DFT results

α-cristobalite SiO2(101) with 2.4 OSiMe3 and 2.4 OH per nm², recoil ejection of H from the surface, outermost H coordinated to 1 C of the surface, one run after a 5.152 eV kick straight out along the normal, lateral cell area 1.63 nm², 0 K
functional: r²SCAN molecular dynamics
greatest force pulling the H back: 4.49 eV/Å
rise of the H at the greatest force: 0.44 Å
angle of its flight from the normal (as the H comes clear): 25 degrees
kinetic energy of its lateral motion (as the H comes clear): 0.05 eV
kinetic energy of the slab (as the H comes clear): 0.24 eV
largest displacement in the slab (as the H comes clear): 1.04 Å

ZrO2 in non-crystalline form, one Kr atom, deepest energy well in a single cell, centered 2.1 Å from the closest atom of the undisturbed matrix, with a closest contact of 2.70 Å between Kr and O
functional: rev-vdW-DF2 on r²SCAN+rVV10 geometries
remark: not checked against measurements; a learned potential made the glass; bonds of the glass change
solution energy (from the free gas, negative if bound): 1.67 eV

bare Cu(111), Cl atom (in ClMoO2; bonded to Mo) of the adsorbed product of the step MoO2Cl2 → MoO2Cl* + Cl*, coverage 1.14 per nm²
functional: r²SCAN on r²SCAN+rVV10 geometries
remark: the product may have lower forms
Bader charge of Cl (ground state): -0.52 e
Bader charge of Cl (with the core hole, counting its charge): 0.03 e
adsorbate's gain of Bader electrons with the core hole (which overstates the charge transfer): 0.81

gas-phase reaction Hf(vinyl)Cl3 → HfCl3 + vinyl
functional: r²SCAN-D4//PBE0-D3(BJ)
remark: not checked against measurements
bond dissociation enthalpy at 298 K: 335.6 kJ/mol